First-principles data

monoclinic Cu₂MgS₂SeSiTe (Cm); LAK (remark: doubtful: it includes the strain energy of another functional's geometry); ΔE_f: -0.65 eV/atom
PdIn2 (Fddd); MACE-MPA-0 (machine-learned potential) (remark: without LO-TO splitting); highest phonon wavenumber at q = 0 (without LO–TO splitting): 191 1/cm
monoclinic AgZn₄ (C2/m), neutral Zn_Ag center, cell size N_atoms = 30; HSE06; density of states within about 0.4 eV of the Fermi energy: 0.255 states/eV per atom
orthorhombic Co₃CuNiRu₃ (Pmm2); PBEsol; magnetic moment: 0.61 μ_B/atom
monoclinic ordered Mg₀.₄Cd₀.₆Se₀.₄Te₀.₆ (0 1 0) (Cm), 6.7 Å thick layer; BEEF-vdW; ionization potential: 5.75 eV
hexagonal Pt₂Sn₃ (P6₃/mmc), Al_Sn center (10-fold site), with 16.7% aluminum; HSE06; density of states within about 0.4 eV of the Fermi energy: 0.242 states/eV per atom
K2PtCl6-type Cl₆HfRb₂; HSE06; calculated E_gap: 5.56 eV
tetragonal Al₅CoPd₄ (1 1 0) (P4/mmm), 8.5 Å thick layer; BLYP (remark: doubtful: it includes the strain energy of another functional's geometry); surface energy per unit area: 0.79 J/m2
tetragonal Pd₄Si₂Sr (P4₂/mnm); PBEsol; K_0: 141 GPa
hexagonal AuCa₃In₃Si₂ (P6̄2m); PET-MAD-S 1.6 (machine-learned potential); K_0: 57 GPa
trigonal Br₆Na₃Sc (0001) (P3̄1c), 19.4 Å thick layer; r²SCAN; ionization potential: 7.91 eV
tetragonal BaMgSr₂ (P4mm); HISS+SOC; density of states within about 0.4 eV of the Fermi energy: 0.989 states/eV per atom
orthorhombic B₄Ta₃ (Immm), W_Ta center (7-fold site), substituted fraction x = 1/15; r2SCAN+SOC; density of states within about 0.4 eV of the Fermi energy: 0.272 states/eV per atom
monoclinic P₂W (C2/m), Cl_P center (8-fold site), with 8.33% chlorine; HSE06; density of states within about 0.4 eV of the Fermi energy: 0.198 states/eV per atom
hexagonal FeSn₂Y₆ (101̄0) (P6̄2m), 13.9 Å thick layer; r²SCAN (remark: doubtful: it includes the strain energy of another functional's geometry); surface energy per unit area: 1.16 J/m2
cubic Ga₂OSc₆ (Fm3̄m), neutral V_O center, 36-atom simulation cell, with respect to the elemental phases; r2SCAN+D3(BJ); ΔE_f: 6.66 eV
Hf5ScRu4Ga2 (I4/mmm); PBEsol; density of states within about 0.4 eV of the Fermi energy: 0.483 states/eV per atom; modulus of rigidity (Hill average): 70.23 GPa; isotropic Young's modulus in the Voigt–Reuss–Hill (VRH) scheme: 184.7 GPa; highest zone-center phonon frequency of the computed cell: 264.1 1/cm; E_mix (ref. Sc₃Ru₂Ga and Hf₃Ru₂Ga, both P4/mmm): -14.07 meV per atom; polycrystalline Poisson's ratio ν (Hill average): 0.315
tetragonal CuZr₈ (0 0 1) (I4/mmm), 6.3 Å thick layer; HSE06; calculated E_gap: 0.00 eV
trigonal Cd₅MgS₄Te₂ (P3m1), Se_Te center (next to 4 Cd), substituted fraction x = 1/8; r²SCAN; substitutional energy: -0.60 eV
orthorhombic Al₃Cu₂Sr (Cmcm), neutral V_Al center (7-fold site), cell size N_atoms = 24; r²SCAN; density of states within about 0.4 eV of the Fermi energy: 0.301 states/eV per atom
tetragonal AlPt₃ (I4/mcm); HSE12; density of states within about 0.4 eV of the Fermi energy: 0.362 states/eV per atom
CaMg3Zn8 (Cm), neutral Mg vacancy (next to 4 Mg and 12 Zn), 36-atom cell, from the pure elements; LDA (remark: doubtful: it includes the strain energy of another functional's geometry); ΔE_f: 1.06 eV
orthorhombic Mg₂O₃Zn (0 1 0) (Ama2), 11.9 Å thick layer; r2SCAN+D3(BJ)-ATM; ionization potential: 5.81 eV
ScNbC2 (P63/mmc), (11-20) surface, 4.8 Å film; r2SCAN+rVV10; calculated E_gap: 0.00 eV
rhombohedral Ag₄BaCa₂La (R3̄m); r²SCAN; density of states within about 0.4 eV of the Fermi energy: 0.684 states/eV per atom
monoclinic LuSi₄Y₃ (Cm); r2SCAN+SOC; density of states within about 0.4 eV of the Fermi energy: 0.475 states/eV per atom; E_mix (ref. YSi and LuSi, both Cmcm): 7.822 meV per atom
trigonal Cl₆Cr₂In (112̄0) (P3̄1m), 12.4 Å thick layer; r²SCAN; ⟨d_NN⟩: 2.408 Å; film thickness measured between the outermost atomic centers: 12.19 Å; smallest interatomic separation: 2.322 Å
orthorhombic In₃Ir₂RhTiZr₂ (Amm2); PBEsol (remark: doubtful: the average over energy may be far from the value at the Fermi level itself, and can even change the other way); density of states within about 0.4 eV of the Fermi energy: 0.554 states/eV per atom
orthorhombic AlC₂Ti₂V₂Zn (Imm2); HSE06 (remark: doubtful: it includes the strain energy of another functional's geometry); ΔE_f: -0.65 eV/atom
orthorhombic Ga (0 1 0) (Cmcm), 8.0 Å thick layer; HSE06 (remark: doubtful: it includes the strain energy of another functional's geometry); surface energy per unit area: 0.65 J/m2 [measured: Ga (Cmce): mean surface energy = 0.77 J/m² (293 K)]
α-O₃SiSr (C2/c), H_O center (site 4 of 5), substituted fraction x = 1/18; BEEF-vdW (remark: doubtful: it includes the strain energy of another functional's geometry); substitutional energy: 7.05 eV
Hf2TaS4Se2 (C2/m), sheet, 1 layer; r2SCAN+D3(BJ); density of states within about 0.2 eV of the Fermi energy: 0.335 states/eV per atom